We ran r2SCAN on a (10-11)-oriented surface of Y3SnN2 (space group #194) and found that its surface energy per unit area is 1.3 J m⁻². We ran r²SCAN+D4 on beta-KrF2 and found that its magnetization M is 0.0 μB/atom. When Ti2MnBe (space group Fm-3m) is calculated with r2SCAN, the shear modulus G is 71 GPa and the tensile modulus is 187 GPa. We ran r2SCAN on Ca4Al6O13 (space group I-43m) and found that its r2SCAN BTE 4ph share of heat-carrying phonon scattering at T = 300 K is 7.0 %. We ran optB86b-vdW on orthorhombic GeS and found that its density is 4.20 g/cc and its signed distance to the hull of all other phases (positive above) is -77 meV atom⁻¹. Measurements on it find a density of 4.2 g/cm³ (orthorhombic, B16 type). We ran r2SCAN on Sc2Ru5B4 (space group #55) and found that its magnetization M is 0.0 μB/atom. We ran r2SCAN on CdGa4Sb4Se (space group #160) and found that its B0 is 53 GPa. When zircon-type LuPO4 (space group #141) is calculated with HSEsol, the high-frequency relative permittivity is 3.09, the lowest Γ-point optical vibrational wavenumber is 122 cm⁻¹ and the ω_max(Γ) with LO–TO splitting is 1226 cm⁻¹. When Ga3AlO6 (space group P-1) is calculated with HSE06, the formation enthalpy is -2.3 eV per atom. When Ba3MgO (space group #221) is calculated with r2SCAN, the B0 is 28 GPa. We ran r2SCAN on a (1 1 2)-oriented surface of Cu6ZnFe2Ge3S12 (space group #82) (remark: perhaps lowered by a distortion) and found that its surface energy per unit area is 0.6 J m⁻². We ran HSE06 on Zn2GeS4 (space group I-42m) and found that its formation enthalpy is -0.7 eV per atom. When Ti2SnO6 (space group #162) (gap: HSE06, wavelength: 589, thickness: 500) is calculated with r²SCAN with independent particles and HSE06's gap, at long wavelengths, the zero-frequency IPA refractive index n(0) is 2.27 and the static birefringence Δn (IPA) is 0.144. We ran Boltzmann equation in r²SCAN, with Mg's mass set to 200.6 on MgHgTe2 (space group I-42d) (temperature: 300, mass of: Mg, mass: 200.6) and found that its relative coherence contribution to the lattice thermal conductivity at 300 K (BTE, r2SCAN, one element's mass changed) is 7.19 %, its Γ_4ph/Γ_total of heat-carrying phonons at 300 K (r2SCAN, BTE, mass of one element changed) is 36.9 %, its phonon mean free path at 50% cumulative lattice thermal conductivity at 300 K (BTE, r2SCAN, one element's mass changed) is 41.8 nm, its r2SCAN phonon thermal conductivity in the a direction at 300 K from Boltzmann transport theory with one element's mass artificially altered is 1.14 W/m-K, its r2SCAN lattice thermal conductivity κ_lat in the b direction at 300 K from the Boltzmann transport equation with one element's mass altered is 1.14 W/m-K and its κL along c at 300 K (r2SCAN BTE, mass of one atomic species changed) is 1.18 W/m-K. When Na3InO3 (space group #14) is calculated with r2SCAN, the high-frequency relative permittivity is 3.18, the lowest Γ-point optical vibrational wavenumber is 48 cm⁻¹, the ω_max(Γ) with LO–TO splitting is 692 cm⁻¹, the wavenumber of the lowest infrared-active vibration is 119 cm⁻¹ and the Δn(0) is 0.294. We ran r²SCAN+U on Ba3FeTa2O9 (space group #164) and found that its formation enthalpy is -3.2 eV per atom. When CaGa2P2 (space group #194) is calculated with r2SCAN, the calculated direct gap Eg^dir is 1.29 eV. We ran r2SCAN on Ti2WGa (space group Fm-3m) and found that its density is 9.28 g/cc, its signed distance to the hull of all other phases (positive above) is 82 meV atom⁻¹, its cohesive energy Ec is 5.33 eV per atom and its density of states at the Fermi level is 0.65 per eV per atom. When a (1 1 0)-oriented surface of ReAlGe (space group #107) is calculated with r2SCAN, the surface energy per unit area is 2.1 J m⁻². When HgCd3O4 (space group #31) is calculated with r2SCAN, the magnetization M is 0.0 μB/atom. We ran r2SCAN on metamunirite (NaVO3) and found that its high-frequency dielectric constant ε∞ (r2SCAN) is 3.26. We ran r²SCAN+D4 on AlSiSe3 (space group #162) and found that its density is 4.23 g/cc and its signed distance to the hull of all other phases (positive above) is 2 meV atom⁻¹. We ran G0W0 from r²SCAN on Pt2CuBe (space group #123) and found that its τe at 2 eV (G₀W₀) is 10.5 fs, its inelastic mean free path of electrons at 2 eV from one-shot GW is 10.3 nm, its inelastic mean free path of electrons at 5 eV from one-shot GW is 3.0 nm, its inelastic lifetime τ of 2 eV holes in the G0W0 approximation is 3.3 fs and its inelastic mean free path (IMFP) of 2 eV holes from G₀W₀ is 0.9 nm. When defect chalcopyrite CdIn2Te4 is calculated with r2SCAN, the high-frequency dielectric constant ε∞ (r2SCAN) is 8.45. We ran r2SCAN on the (0001) surface of NdHf2N3 (space group P-3m1) and found that its surface energy per unit area is 1.9 J m⁻². When MnGa2Se4 (space group #82) is calculated with r²SCAN, for one domain at 0 K, the magnitude of d33 along [001] is 0.0 pC/N. We ran r2SCAN on alpha-Zr2O(PO4)2 (space group #12) and found that its high-frequency dielectric constant ε∞ (r2SCAN) is 3.23. When HgCd2Te3 (space group Cc) is calculated with AMSET without the carriers' screening of phonons (r²SCAN's bands fitted to HSE06's, with spin-orbit coupling), the POP share of the total electron scattering rate at 600 K (pure crystal) is 97 %, the AMSET peak σS² along the most favourable axis divided by σS² along the least favourable axis at equal n-type doping and 600 K is 1.0, the maximum n-type power factor along the best axis at 600 K (AMSET) is 3.9 μW/(cm K²), the AMSET n-type conductivity at 600 K for n = 10¹⁹ cm⁻³ is 373 S/cm and the electron mobility at n = 10¹⁹ cm⁻³ and 600 K (AMSET) is 233 cm²/Vs. When BiCuO2 (space group #11) is calculated with vdW-DF3-opt2, the atomic volume is 16 Å3/atom. When Mn2TiO4 (space group Pnma) is calculated with r²SCAN+U, the density is 4.24 g/cc and the signed distance to the hull of all other phases (positive above) is 71 meV atom⁻¹. Experimentally, Mn2TiO4 (phase not stated) has a density of 4.54 g/cm³. We ran Eliashberg theory (on r²SCAN's linear response, with PBEsol's spin-orbit correction) on TiVSnC (space group #164) and found that its electron–phonon coupling constant times mean square phonon energy (r2SCAN, including any spin–orbit correction) is 482 meV² and its Allen–Dynes logarithmic average frequency is 28.0 meV. We ran anisotropic Eliashberg theory in r²SCAN on rock-salt TiN (space group #225) and found that its superconducting transition temperature from anisotropic Eliashberg theory in r2SCAN, including any correction for spin-orbit coupling is 12.1 K.